Calculated properties

1. Ca2Bi2O7 (Imma): DFT (r2SCAN) mean electron mass 0.31 m_e
2. Cs3Pb2Br3Cl4 (Immm): r²SCAN+rVV10 mean electron mass 0.28 m_e